In experiments on CaSnO3 (perovskite, Pnma), the optical gap is 4.44 eV. calcium tin oxide (CaSnO3) (P21/c) was studied in HSE06 hybrid DFT, where its theoretical widest gap near the Fermi level equals 4.187 eV and its theoretical gap between filled and empty levels equals 4.187 eV.

A Hf dopant on a La site (Hf_La) in barium lanthanum ruthenium oxide (BaLa2RuO6) (R-3) (1 in 8) was studied in r2SCAN meta-GGA, where its theoretical widest gap near the Fermi level equals 1.143 eV and its theoretical gap between filled and empty levels equals 0.000 eV.

Within r²SCAN+D3(BJ), a neutral O vacancy (V_O) in ZnInNO (Pca21) (32-atom cell) is found to have a theoretical widest gap near the Fermi level of 1.348 eV and a theoretical gap between filled and empty levels of 1.348 eV.

A neutral Re vacancy (V_Re) in rubidium rhenium bromide (Rb2ReBr6) (Fm-3m) (36-atom cell) was studied in HSE06+SOC (remark: not the ground state; doubtful: the moment doesn't fit the electron count, so bands are partly filled on this k-mesh), where its theoretical widest gap near the Fermi level equals 1.410 eV, its net spin moment of the cell equals 11.51 μB, its largest spin moment on one atom equals 2.489 μB and its largest orbital moment on one atom, in size equals 0.215 μB.

Experiment gives Tl4SiS4 (phase not stated) a band gap of 2.2 eV. Within HSE06 hybrid DFT, Tl4SiS4 (Cc) is found to have a theoretical widest gap near the Fermi level of 2.664 eV and a theoretical gap between filled and empty levels of 2.664 eV.

Within HSE06@PBE, a neutral Se vacancy (V_Se) in CaSeO4 (I41/a) (24-atom cell) (remark: doubtful) is found to have a theoretical widest gap near the Fermi level of 2.475 eV.

A neutral As vacancy (V_As) (site 2 of 4) in Ga2Al5BAs8 (Fmm2) (32-atom cell) was studied in HSE06 hybrid DFT (remark: doubtful: a hybrid seldom loses a moment, so this one has probably kept a false state from its start), where its theoretical widest gap near the Fermi level equals 1.073 eV, its theoretical gap between filled and empty levels equals 0.000 eV, its net spin moment of the cell equals 0.001 μB and its largest spin moment on one atom equals 0.002 μB.

When undoped HgO (Pnma) is measured, the band gap is 2.19 eV (photoconductivity). Within rVV10, a Be dopant on a Hg site (Be_Hg) in hexagonal HgO (8.33% Be) is found to have a theoretical widest gap near the Fermi level of 0.856 eV and a theoretical gap between filled and empty levels of 0.856 eV.